With r²SCAN, we obtain for monoclinic Zr8Fe2Pd in C2/m a states at the Fermi level per eV per atom of its element (Zr 4d) of 0.77, a states at the Fermi level per eV per atom of its element (Fe 3d) of 0.52 and a states at the Fermi level per eV per atom of its element (Pd 4d) of 0.27.
With r²SCAN, we obtain for hexagonal NbCoAl in P-62m a states at the Fermi level per eV per atom of its element (Nb 4d) of 0.21, a states at the Fermi level per eV per atom of its element (Co 3d) of 0.15 and a states at the Fermi level per eV per atom of its element (Al 3p) of 0.058.
With r²SCAN, we obtain for tetragonal CuAg4 in P4/nmm a states at the Fermi level per eV per atom of its element (Cu 3d) of 0.082 and a states at the Fermi level per eV per atom of its element (Ag 4d) of 0.039.
With r²SCAN, we obtain for hexagonal Zr2Mn4P3 in P-62m a states at the Fermi level per eV per atom of its element (Zr 4d) of 0.54, a states at the Fermi level per eV per atom of its element (Mn 3d) of 0.56 and a states at the Fermi level per eV per atom of its element (P 3p) of 0.10.
Calculations on monoclinic Mg8NiIr2 in C2/m with r²SCAN yield a states at the Fermi level per eV per atom of its element (Ni 3d) of 0.46 and a states at the Fermi level per eV per atom of its element (Ir 5d) of 0.53.
With r²SCAN, we obtain for Nb4InC2N in P-6m2 a states at the Fermi level per eV per atom of its element (Nb 4d) of 0.60, a states at the Fermi level per eV per atom of its element (In 5s) of 0.040, a states at the Fermi level per eV per atom of its element (In 5p) of 0.20, a states at the Fermi level per eV per atom of its element (C 2p) of 0.096 and a states at the Fermi level per eV per atom of its element (N 2p) of 0.11.
With r2SCAN+rVV10, we obtain for TaPdTe2 in P21/c a states at the Fermi level per eV per atom of its element (Pd 4d) of 0.16, a states at the Fermi level per eV per atom of its element (Ta 5d) of 0.79, a states at the Fermi level per eV per atom of its element (Te 5s) of 0.006 and a states at the Fermi level per eV per atom of its element (Te 5p) of 0.15.
Calculations on tetragonal Rh9Ir2Cu in P4/mmm with r²SCAN yield a states at the Fermi level per eV per atom of its element (Rh 4d) of 1.12, a states at the Fermi level per eV per atom of its element (Ir 5d) of 1.13 and a states at the Fermi level per eV per atom of its element (Cu 3d) of 0.51.